Relaxed structures from a DFT study of a regular Ge-Ge bond near the interface of GeO2 on Ge(001) (model 2)

They can include metastable forms and reference structures, such as a clean host or a free molecule. Learned potentials proposed many of the starting structures, and made any amorphous part.

A reaction's end (Ge124H6O65), relaxed in r2SCAN:
195
Lattice="11.3532 0 0 0 11.3532 0 -0.3471 0.6245 28.2975" pbc="T T T"
O 11.103 2.494 0.04
Ge 4.576 4.312 0.101
O 6.191 8.139 0.089
Ge 7.627 1.645 0.173
O 0.737 8.447 0.194
O 3.982 9.759 0.288
O 9.869 10.154 0.861
O 9.53 4.447 1.044
Ge 5.203 8.94 1.31
Ge 2.909 5.682 1.408
Ge 5.859 2.811 1.54
Ge 11.079 9.014 1.54
Ge 8.401 5.691 1.634
Ge 8.711 11.321 1.612
Ge 2.247 0.73 1.732
Ge 0.376 2.417 1.712
Ge 1.376 4.38 2.818
Ge 4.128 7.257 2.826
Ge 9.822 7.287 2.822
Ge 6.913 10.117 2.785
Ge 4.194 1.612 2.936
Ge 1.296 10.209 3.002
Ge 9.929 1.48 3.098
Ge 6.97 4.361 3.065
Ge 11.265 5.823 4.212
Ge 8.329 8.649 4.239
Ge 5.58 0.141 4.317
Ge 2.806 3.072 4.349
Ge 5.546 5.88 4.345
Ge 2.721 8.661 4.28
Ge 8.461 2.962 4.394
Ge 11.268 0.109 4.558
Ge 9.9 4.412 5.729
Ge 1.298 7.231 5.701
Ge 4.173 10.049 5.72
Ge 6.995 1.548 5.764
Ge 1.403 1.603 5.787
Ge 4.157 4.462 5.801
Ge 7.012 7.246 5.752
Ge 9.751 10.015 5.774
Ge 8.448 5.808 7.135
Ge -0.049 3.001 7.176
Ge 5.586 2.996 7.165
Ge 2.711 5.849 7.183
Ge 11.213 8.61 7.151
Ge 5.586 8.656 7.165
Ge 2.784 11.484 7.156
Ge 8.394 11.473 7.188
Ge 1.307 10.075 8.53
Ge 4.186 1.541 8.583
Ge 9.857 1.552 8.56
Ge 1.334 4.401 8.626
Ge 7.023 4.404 8.568
Ge 4.166 7.241 8.584
Ge 9.843 7.189 8.603
Ge 6.993 10.068 8.614
Ge 2.731 8.674 9.947
Ge 2.754 2.937 10.003
Ge 8.441 2.977 9.967
Ge -0.095 5.792 10.042
Ge 5.586 5.8 9.995
Ge 8.41 8.61 9.993
Ge -0.085 11.485 9.993
Ge 5.604 11.511 10.022
Ge 7.034 1.599 11.421
Ge 4.191 4.337 11.409
Ge 9.828 4.354 11.441
Ge 1.356 7.247 11.383
Ge 6.985 7.218 11.441
Ge 9.846 10.025 11.382
Ge 4.148 10.076 11.37
Ge 1.327 1.542 11.454
Ge 2.765 5.786 12.753
Ge 8.403 5.771 12.849
Ge -0.069 8.627 12.809
Ge 5.515 8.648 12.804
Ge 8.414 11.449 12.758
Ge 2.788 11.468 12.836
Ge -0.105 2.957 12.887
Ge 5.623 2.989 12.898
Ge 9.834 1.42 14.226
Ge 1.322 4.482 14.228
Ge 4.173 7.128 14.224
Ge 9.896 7.161 14.212
Ge 1.43 9.959 14.217
Ge 6.92 10.126 14.168
Ge 4.226 1.504 14.278
Ge 7.037 4.397 14.391
Ge 8.265 8.528 15.382
Ge 2.835 3.083 15.498
Ge 8.399 2.811 15.639
Ge 0.068 11.438 15.574
Ge 2.733 8.424 15.65
Ge -0.128 5.805 15.78
Ge 5.888 6.191 15.753
Ge 5.568 11.405 15.789
O 7.09 7.432 16.128
H 3.691 3.946 16.436
Ge 1.267 1.818 16.797
O 8.871 9.319 16.834
Ge 10.088 3.954 16.943
Ge 3.96 9.96 17.064
H 2.533 10.704 17.089
Ge 6.979 1.564 17.181
Ge 1.073 7.406 17.248
Ge 10.411 10.044 17.273
O 5.283 6.094 17.436
O 0.074 2.932 17.527
O 0.078 8.734 17.9
O 5.879 2.721 18.06
O 4.436 8.798 18.379
O 9.204 4.226 18.455
O 9.942 11.165 18.544
O 4.063 11.341 18.546
Ge 2.551 1.013 18.673
O 1.689 6.575 18.703
Ge 5.265 7.311 18.719
Ge 8.32 0.43 18.892
O 7.213 10.392 18.977
H 4.774 11.475 19.223
O 3.333 2.412 19.458
Ge 5.065 2.582 19.602
O 6.742 7.738 19.6
O 1.454 11.395 19.625
O 4.404 6.394 19.957
Ge 9.818 4.315 20.081
H 8.482 1.15 20.228
O 10.73 5.811 20.216
O 5.632 1.03 20.264
Ge 1.129 5.966 20.251
Ge 7.219 9.267 20.299
O 10.782 2.935 20.583
O 1.801 4.375 20.627
O 5.445 3.787 20.777
O 8.369 4.163 21.024
O 8.79 9.108 21.021
Ge 5.084 5.429 21.237
Ge 1.004 11.416 21.308
Ge 0.875 3.188 21.542
O 10.658 11.123 21.451
O 1.54 7.002 21.601
O 6.262 10.011 21.598
O 1.57 1.627 21.875
Ge 5.715 11.644 21.857
O 6.528 6.022 22.017
O 1.799 10.052 22.023
O 3.955 8.363 22.335
Ge 9.667 9.964 22.283
Ge 7.87 4.999 22.463
O 3.846 5.46 22.464
Ge 2.939 6.936 22.644
O 4.175 11.393 22.625
O 6.543 1.492 22.768
Ge 3.307 9.906 22.856
O 9.253 5.931 22.958
O 0.483 3.842 23.114
O 10.388 8.637 23.148
O 8.682 10.953 23.343
O 7.455 3.949 23.786
Ge 9.374 7.406 23.87
O 7.732 8.028 24.016
Ge 6.731 2.436 24.218
O 0.549 11.074 24.212
O 2.576 7.014 24.357
H 1.244 10.413 24.379
O 2.969 9.788 24.591
Ge 0.902 3.347 24.735
O 2.533 2.713 24.785
Ge 8.423 11.255 25.044
O 5.317 2.856 25.137
O 7.851 1.552 25.223
O 10.288 7.114 25.31
O 5.098 8.143 25.331
O -0.171 2.147 25.425
Ge 3.345 8.235 25.363
Ge 6.805 8.522 25.424
O 0.744 4.821 25.63
O 7.105 10.244 25.63
Ge 0.085 11.793 25.73
Ge 3.801 2.74 25.979
O 9.828 11.153 26.088
Ge 10.755 5.736 26.253
O 9.339 4.741 26.543
O 7.526 7.551 26.685
O 2.533 8.133 26.887
O 1.271 11.366 26.945
O 3.853 1.279 26.953
O 3.481 4.114 27.015
H 6.589 1.763 27.221
O 5.355 6.061 27.623
O 0.054 6.457 27.695
Ge 9.15 3.843 28.048
Ge 2.676 11.767 27.958
Ge 6.614 7.192 28.139
Ge 1.319 7.623 28.083

A reaction's end (Ge124H6O65), relaxed in HSE06:
195
Lattice="11.3532 0 0 0 11.3532 0 -0.3471 0.6245 28.2975" pbc="T T T"
O 11.111 2.526 0.101
Ge 4.583 4.319 0.103
O 6.192 8.17 0.135
Ge 7.645 1.679 0.2
O 0.657 8.359 0.19
O 3.964 9.776 0.364
O 9.861 10.169 0.892
O 9.538 4.522 1.034
Ge 2.916 5.709 1.404
Ge 5.207 8.963 1.355
Ge 11.07 9.017 1.543
Ge 5.864 2.835 1.559
Ge 8.398 5.736 1.647
Ge 8.713 11.344 1.633
Ge 2.243 0.764 1.774
Ge 0.382 2.452 1.765
Ge 1.379 4.429 2.838
Ge 4.12 7.287 2.85
Ge 6.907 10.159 2.813
Ge 9.808 7.328 2.856
Ge 4.196 1.654 2.962
Ge 1.286 10.229 3.011
Ge 9.922 1.511 3.127
Ge 6.97 4.4 3.078
Ge 11.264 5.871 4.234
Ge 5.581 0.19 4.346
Ge 2.718 8.704 4.304
Ge 8.321 8.7 4.267
Ge 8.46 3.007 4.416
Ge 2.809 3.123 4.367
Ge 5.546 5.921 4.361
Ge 11.266 0.138 4.574
Ge 1.291 7.283 5.726
Ge 4.167 10.104 5.747
Ge 6.992 1.604 5.79
Ge 1.397 1.651 5.794
Ge 4.155 4.517 5.82
Ge 9.898 4.464 5.752
Ge 7.004 7.296 5.773
Ge 9.74 10.065 5.797
Ge 2.78 0.2 7.179
Ge 8.396 0.182 7.212
Ge -0.046 3.054 7.194
Ge 5.585 3.059 7.184
Ge 2.712 5.908 7.203
Ge 8.448 5.87 7.157
Ge 5.585 8.712 7.188
Ge 11.205 8.668 7.17
Ge 1.295 10.139 8.539
Ge 4.174 1.631 8.608
Ge 9.856 1.618 8.585
Ge 1.333 4.467 8.644
Ge 7.018 4.47 8.586
Ge 4.162 7.302 8.607
Ge 9.837 7.258 8.631
Ge 6.99 10.134 8.631
Ge 5.594 0.235 10.021
Ge 2.76 3.04 10.05
Ge 8.441 3.054 9.985
Ge 5.588 5.869 10.021
Ge 2.716 8.74 9.954
Ge 8.405 8.687 10.024
Ge -0.077 11.556 10.011
Ge -0.093 5.863 10.06
Ge 7.01 1.682 11.419
Ge 1.36 7.316 11.409
Ge 9.853 10.105 11.405
Ge 4.126 10.161 11.354
Ge 1.33 1.624 11.47
Ge 9.828 4.437 11.458
Ge 4.189 4.457 11.48
Ge 6.977 7.291 11.469
Ge 8.397 11.543 12.742
Ge -0.07 8.688 12.829
Ge 5.471 8.733 12.786
Ge 2.805 11.559 12.844
Ge -0.096 3.046 12.892
Ge 5.625 3.068 12.929
Ge 2.771 5.921 12.852
Ge 8.42 5.862 12.876
Ge 6.905 10.18 14.107
Ge 9.791 1.542 14.195
Ge 1.415 10.073 14.206
Ge 4.233 1.577 14.318
Ge 1.324 4.554 14.263
Ge 9.937 7.216 14.263
Ge 4.134 7.351 14.344
Ge 7.034 4.492 14.402
Ge 8.26 8.611 15.327
Ge 2.813 3.13 15.538
Ge 0.002 11.532 15.486
Ge 8.448 2.958 15.664
Ge 5.902 6.309 15.732
Ge -0.011 5.935 15.848
Ge 2.688 8.705 15.824
Ge 5.658 11.49 15.775
O 7.159 7.481 16.125
H 3.665 3.98 16.491
O 8.751 9.638 16.665
Ge 1.226 1.812 16.77
Ge 10.174 4.066 16.977
Ge 7.086 1.607 17.149
Ge 4.119 10.141 17.204
Ge 10.348 10.133 17.183
O 5.322 6.192 17.415
O 0.064 2.921 17.534
Ge 1.121 7.55 17.474
O 11.123 8.671 17.79
O 5.921 2.708 17.988
Ge 2.645 0.581 18.327
O 4.852 8.987 18.359
O 9.292 4.325 18.502
O 10.016 11.279 18.47
O 1.332 6.151 18.61
Ge 5.42 7.376 18.708
Ge 8.39 0.48 18.89
O 2.108 8.556 19.036
O 7.411 10.374 18.989
O 3.383 1.979 19.149
H 1.812 9.485 19.217
Ge 5.04 2.399 19.456
O 1.598 11.04 19.491
O 6.891 7.711 19.602
O 4.476 6.47 19.899
H 2.151 8.101 19.896
Ge 9.828 4.17 20.14
O 5.72 0.949 20.157
H 8.545 1.216 20.215
Ge 1.107 5.739 20.286
Ge 7.335 9.251 20.289
O 10.823 2.764 20.474
O 5.188 3.689 20.592
O 10.748 5.593 20.585
O 1.852 4.206 20.706
O 8.419 3.921 21.116
Ge 5.076 5.341 21.089
O 8.868 9.017 21.052
Ge 1.079 11.249 21.16
O 1.744 6.976 21.365
O 10.745 10.991 21.388
Ge 0.877 2.973 21.486
O 1.679 1.449 21.642
O 6.364 9.987 21.572
Ge 5.746 11.6 21.743
O 6.566 5.851 21.82
O 1.845 9.926 21.971
O 4.033 8.337 22.286
Ge 9.745 9.884 22.284
O 3.911 5.432 22.386
Ge 7.856 4.877 22.451
O 4.191 11.339 22.477
Ge 3.034 6.909 22.566
O 6.52 1.419 22.742
Ge 3.363 9.866 22.8
O 9.189 5.841 22.999
O 0.378 3.469 23.07
O 10.399 8.54 23.168
O 8.809 10.923 23.326
O 7.329 3.907 23.785
Ge 9.337 7.335 23.864
O 7.703 7.963 23.999
Ge 6.699 2.349 24.193
O 2.601 7.015 24.255
O 0.634 11.055 24.271
H 1.398 10.475 24.43
O 3.031 9.771 24.528
Ge 0.876 3.241 24.719
O 2.54 2.716 24.777
Ge 8.451 11.211 25.007
O 7.866 1.498 25.167
O 5.304 2.705 25.153
O 10.204 7.069 25.332
O 5.088 8.11 25.328
Ge 3.341 8.213 25.312
O 0.672 4.809 25.408
Ge 6.794 8.492 25.396
O 7.113 10.209 25.544
O -0.11 2.087 25.573
Ge 0.101 11.718 25.787
Ge 3.789 2.716 25.985
O 9.836 11.086 26.069
Ge 10.759 5.686 26.204
O 9.369 4.687 26.556
O 7.501 7.578 26.697
O 2.479 8.139 26.804
O 3.786 1.281 26.984
O 3.53 4.118 26.998
O 1.256 11.288 27.026
H 6.637 1.824 27.218
O 0.168 6.353 27.61
O 5.353 6.094 27.665
Ge 1.318 7.606 28.044
Ge 2.652 11.76 28.012
Ge 9.17 3.872 28.096
Ge 6.605 7.231 28.157

A reaction's end (Ge124H6O65), relaxed in HSE06:
195
Lattice="11.3532 0 0 0 11.3532 0 -0.3471 0.6245 28.2975" pbc="T T T"
O 11.121 2.505 0.093
Ge 4.595 4.303 0.094
O 6.215 8.151 0.146
Ge 7.658 1.656 0.189
O 0.71 8.38 0.214
O 4.006 9.793 0.339
O 9.866 10.141 0.899
O 9.545 4.482 1.05
Ge 5.214 8.951 1.348
Ge 2.923 5.678 1.409
Ge 5.872 2.809 1.549
Ge 8.41 5.707 1.649
Ge 11.083 9.001 1.554
Ge 8.719 11.32 1.632
Ge 2.256 0.737 1.766
Ge 0.389 2.423 1.759
Ge 1.388 4.394 2.844
Ge 4.127 7.262 2.847
Ge 6.917 10.13 2.819
Ge 9.824 7.297 2.855
Ge 4.206 1.624 2.96
Ge 1.297 10.208 3.017
Ge 9.93 1.482 3.127
Ge 6.976 4.369 3.074
Ge 11.271 5.836 4.24
Ge 5.585 0.155 4.35
Ge 2.722 8.669 4.306
Ge 8.334 8.661 4.269
Ge 8.46 2.972 4.416
Ge 2.816 3.084 4.372
Ge 5.552 5.885 4.36
Ge 11.272 0.109 4.58
Ge 1.299 7.245 5.733
Ge 1.404 1.613 5.803
Ge 6.997 1.564 5.797
Ge 9.899 4.425 5.753
Ge 4.165 4.474 5.826
Ge 7.019 7.248 5.772
Ge 9.752 10.024 5.803
Ge 4.173 10.062 5.751
Ge -0.049 3.013 7.194
Ge 5.585 3.008 7.2
Ge 8.451 5.818 7.172
Ge 2.719 5.864 7.206
Ge 11.214 8.625 7.186
Ge 5.596 8.658 7.181
Ge 2.781 11.505 7.187
Ge 8.396 11.485 7.216
Ge 4.175 1.567 8.627
Ge 9.855 1.571 8.583
Ge 1.335 4.42 8.64
Ge 7.018 4.415 8.607
Ge 4.179 7.25 8.608
Ge 9.845 7.207 8.644
Ge 1.306 10.093 8.562
Ge 6.993 10.07 8.632
Ge 2.744 2.982 10.048
Ge 8.432 2.979 9.999
Ge 5.582 5.811 10.042
Ge 8.404 8.628 10.035
Ge 2.751 8.693 9.962
Ge -0.085 11.514 10.02
Ge 5.586 11.497 10.035
Ge -0.074 5.813 10.07
Ge 7.004 1.573 11.426
Ge 9.836 4.373 11.441
Ge 1.408 7.263 11.406
Ge 4.15 10.073 11.424
Ge 9.852 10.055 11.409
Ge 1.327 1.568 11.489
Ge 4.169 4.378 11.484
Ge 6.981 7.23 11.488
Ge -0.005 8.674 12.789
Ge 8.379 11.445 12.789
Ge 5.576 2.934 12.899
Ge -0.114 2.99 12.905
Ge 8.427 5.782 12.852
Ge 2.797 5.871 12.881
Ge 5.497 8.638 12.884
Ge 2.796 11.498 12.872
Ge 9.944 7.236 14.14
Ge 9.771 1.475 14.213
Ge 6.894 10.122 14.236
Ge 6.986 4.37 14.284
Ge 1.301 4.523 14.26
Ge 1.406 10.048 14.261
Ge 4.187 1.501 14.378
Ge 4.161 7.234 14.453
Ge 8.3 8.506 15.357
Ge 8.33 2.867 15.609
Ge 2.738 3.079 15.563
Ge -0.06 11.47 15.559
Ge -0.16 5.891 15.76
Ge 5.991 6.085 15.754
O 7.471 7.035 15.842
Ge 2.657 8.623 15.85
Ge 5.587 11.41 15.891
H 3.582 3.919 16.535
Ge 1.015 1.914 16.801
Ge 9.927 4.126 16.899
O 8.853 9.204 16.877
Ge 7 1.591 17.198
Ge 1.005 7.447 17.309
Ge 4.355 9.674 17.271
Ge 10.338 10.04 17.27
O 5.374 8.219 17.355
O -0.135 3.06 17.481
O 5.879 5.672 17.487
H 3.469 11.711 17.62
O 0.055 8.806 17.945
O 5.829 2.676 18.02
O 9.106 4.418 18.436
Ge 2.419 1.085 18.495
O 9.923 11.226 18.492
Ge 5.708 7.035 18.593
O 1.61 6.603 18.75
Ge 8.3 0.435 18.912
O 4.045 9.7 19.013
O 7.276 10.345 18.964
O 3.293 2.372 19.321
H 3.175 10.04 19.278
Ge 5.014 2.488 19.546
O 1.767 11.174 19.556
O 6.95 7.666 19.657
O 4.591 6.365 19.776
Ge 9.753 4.352 20.044
O 5.565 0.954 20.175
H 8.457 1.128 20.262
O 10.674 5.824 20.275
Ge 1.062 5.971 20.288
Ge 7.296 9.247 20.301
O 10.722 2.95 20.464
O 1.721 4.371 20.614
O 5.363 3.716 20.708
O 8.343 4.135 21.023
O 8.868 9.123 21.008
Ge 5.08 5.375 21.13
Ge 1.095 11.334 21.176
O 10.756 11.056 21.36
Ge 0.801 3.133 21.45
O 1.58 1.595 21.62
O 1.519 6.991 21.629
O 6.339 9.991 21.583
Ge 5.705 11.601 21.755
O 6.481 5.942 21.994
O 1.826 10.022 22.021
O 3.8 5.443 22.297
O 3.967 8.324 22.312
Ge 9.757 9.95 22.26
Ge 7.839 4.963 22.459
Ge 2.95 6.914 22.623
O 4.203 11.335 22.587
O 6.536 1.429 22.706
Ge 3.339 9.865 22.835
O 9.21 5.904 22.958
O 0.383 3.63 23.061
O 10.402 8.599 23.142
O 8.822 10.968 23.325
O 7.419 3.897 23.758
Ge 9.366 7.383 23.85
O 7.728 7.995 24.01
Ge 6.713 2.368 24.153
O 2.664 6.954 24.346
O 0.615 11.077 24.257
H 1.339 10.45 24.415
O 2.988 9.737 24.559
O 2.54 2.741 24.748
Ge 0.885 3.294 24.694
Ge 8.463 11.242 25.009
O 5.303 2.752 25.087
O 7.847 1.515 25.164
O 10.242 7.09 25.307
Ge 3.368 8.204 25.355
O 5.116 8.153 25.357
Ge 6.824 8.511 25.415
O -0.114 2.123 25.508
O 0.702 4.825 25.469
O 7.148 10.225 25.57
Ge 0.108 11.762 25.77
Ge 3.801 2.731 25.946
O 9.843 11.14 26.079
Ge 10.764 5.712 26.21
O 9.374 4.712 26.563
O 7.526 7.574 26.703
O 3.803 1.293 26.947
O 2.527 8.13 26.862
O 3.546 4.119 26.98
O 1.264 11.334 27.01
H 6.647 1.795 27.211
O 0.135 6.396 27.629
O 5.37 6.08 27.666
Ge 2.678 11.771 27.987
Ge 9.183 3.857 28.085
Ge 1.333 7.601 28.065
Ge 6.626 7.213 28.157
